When *CCHCHCHCHCC → *CCCHCHCHCC + *H over Mo(110) is calculated with optB88-vdW//rev-vdW-DF2 (remark: the same calculation in rev-vdW-DF2 missed its lab check), the activation energy from the adsorbed reactant is 1.02 eV.